Simulation summary

## 3C-silicon carbide, Sc replacing C (Sc_C), charge +3, Sc relaxed off the site, like an interstitial beside a vacancy, no free-carrier scattering, 1e20 defects/cm³
PBEsol (partly with r2SCAN force constants) + T-matrix and Boltzmann transport results
remark: the same calculation in r2SCAN missed its lab check on dopants that give free carriers; the defect's scattering is probably a little low; from a small supercell, whose images affect the defect strongly
lattice thermal conductivity κ_L at room temperature for a boundary mean free path of 20 nm: 25.5 W m-1 K-1
lattice thermal conductivity κ_L at room temperature for a boundary mean free path of 100 nm: 49.2 W m-1 K-1
lattice thermal conductivity κ_L at room temperature for a boundary mean free path of 1000 nm: 73.9 W m-1 K-1